Q: What does MACE-MPA-0 (machine-learned potential) give for orthorhombic As₂GaIn₂P (space group Imm2, No. 44) (+0.5% biaxial strain in the (100) plane)?
A: The lowest q = 0 optical phonon frequency ν_opt (minus sign if imaginary) is 57.38 cm-1.

Q: What does PET-OMat-S (machine-learned potential) give for cubic GdIr₄Mg (space group F-43m, No. 216)?
A: The lowest q = 0 optical phonon frequency ν_opt (minus sign if imaginary) is 27.96 cm-1.

Measurements on CaCl2 (Pnnm) find a refractive index of 1.52 (at 589 nm, 298 K).
Task: estimate the PW91 result for orthorhombic CaCl2 (space group Pnnm).
Answer: lowest q = 0 optical phonon frequency ν_opt (minus sign if imaginary) 25.55 cm-1, relative permittivity ε_r (electronic contribution, averaged over directions) 2.752 and mean long-wavelength refractive index 1.659

Task: estimate the PBEsol result for hexagonal barium zirconium sulfide (space group P6₃/mmc, No. 194).
Answer: lowest q = 0 optical phonon frequency ν_opt (minus sign if imaginary) -31.11 cm-1

Q: What does PBEsol give for tetragonal lutetium tantalate (space group P-4m2, No. 115)?
A: The lowest q = 0 optical phonon frequency ν_opt (minus sign if imaginary) is -144.8 cm-1.

Task: estimate the PET-OMAD-S (machine-learned potential) result for a two-dimensional structure of tin monoxide (remark: doubtful: it relaxed to a cell whose proportions differ from the given one's by over 8%).
Answer: lowest q = 0 optical phonon frequency ν_opt (minus sign if imaginary) 94.72 cm-1

Task: estimate the MACE-MPA-0 (machine-learned potential) result for AuNiZn2 (space group Fm-3m).
Answer: lowest q = 0 optical phonon frequency ν_opt (minus sign if imaginary) 104.5 cm-1

Task: estimate the PET-MAD-S 1.6 (machine-learned potential) result for InGaTe2 (space group I222) (-1.5% biaxial strain in the (001) plane).
Answer: lowest q = 0 optical phonon frequency ν_opt (minus sign if imaginary) -46.30 cm-1

Task: estimate the LDA result for GeSSe (space group P3m1).
Answer: lowest q = 0 optical phonon frequency ν_opt (minus sign if imaginary) 34.64 cm-1

Q: What does SevenNet-l3i5 (machine-learned potential) give for hexagonal CoMnP (space group P-62m, No. 189)?
A: The lowest q = 0 optical phonon frequency ν_opt (minus sign if imaginary) is 117.2 cm-1.

Q: What does LDA give for tetragonal BrClLi₆O₂ (space group P4/mmm, No. 123) (-2% biaxial strain in the (001) plane)?
A: The lowest q = 0 optical phonon frequency ν_opt (minus sign if imaginary) is 123.3 cm-1.

Q: What does PBE+D3(BJ) give for trigonal Ga₂SeTe (space group P-3m1, No. 164) (-1.5% uniaxial strain along [1-100])?
A: The lowest q = 0 optical phonon frequency ν_opt (minus sign if imaginary) is 19.12 cm-1.